DFT results

## first transition structure for hydrolytic scission of the Ga-P bond of Ga(OH)2(H2O)-PH2, a molecular model of GaP, in water, 4 further explicit waters, in pure water, hydrolysis; at this point: 2 H transfers
B3LYP-D4/C-PCM results
Ga-P distance (bond to the leaving group): 2.373 Å
magnitude of the imaginary frequency: 1127 cm-1

## monoclinic HfO2 (#14), Va_O defect, charge -1, spin 1/2, on the O site with 4 Hf at a mean 2.20 Å, about C1 symmetry, nucleus: O with 4 Hf at 2.12 to 2.24 Å, 3.91 Å from the atom with the most spin
r2SCAN on HSE06 geometries results
remark: in a test radical the isotropic part was over 25% off the all-electron value
isotropic ¹⁷O hyperfine coupling a: -7.76 MHz
axial ¹⁷O hyperfine coupling b (A∥ = a + 2b): -3.99 MHz

## aqueous [CaF(OH)(H2O)6] complex, distorted square antiprismatic, singlet
B3LYP-D4/C-PCM with no outer waters results
bond length from Ca to F: 2.275 Å
bond length from Ca to hydroxide: 2.386 Å
shortest bond length from Ca to water: 2.446 Å
longest bond length from Ca to water: 2.602 Å

## silicon (100) surface in the 2×1 reconstruction with one chlorine atom at each end of every dimer, etch step (*Si)2SiCl2 + H2O(g) → (*Si)SiCl2(OH) + *SiH (H2O breaking the Si-Si back bond; once the site has reacted with 1 Cl2), 1.18 nm² surface cell
HSE06-D3(BJ)//r2SCAN+rVV10 with a CCSD(T) cluster correction results
remark: not checked against measurements; includes the strain of a crowded layer
adsorption energy before reaction (negative if bound): -0.13 eV
reaction energy (from the separated reactants to the product): -1.57 eV

## dissociative electron capture by gaseous WHCl3 to give WHCl2⁻ and atomic chlorine
PBE0-D3(BJ)//ωB97X-D3(BJ) results
remark: not checked against measurements
thermochemical threshold energy at 0 K: 2.51 eV

## Ge(100)-(2×1), with one H on each dimer atom, band of the torsion of CH3 bonded to N (4 modes per cell) at the reacting site after the step Ge-H* + Hf(NEtMe)4 → Ge-Hf(NEtMe)3* + HNEtMe, 1.3 nm² cell
PBEsol results
remark: the product may have lower forms
harmonic wavenumber (intensity-weighted mean): 283 cm-1

## polar Pca2₁ phase of ZrO2 with 12.5 cat.% Ti, (111) film, +2% biaxial strain, one Zr28Ti4O64 SQS
r2SCAN+rVV10 results
remark: the polar phase is strongly distorted
mean Born effective charge of Ti: 5.43 e
mean Born effective charge of Zr: 5.43 e
mean Born effective charge of O: -2.71 e

## SiH2Cl adsorbed on Si-terminated CoSi2(111)
r2SCAN+rVV10//rev-vdW-DF2 results
remark: the same calculation in rev-vdW-DF2 missed its lab check
formation energy (against SiH4(g), HCl(g) and H2(g)): -1.89 eV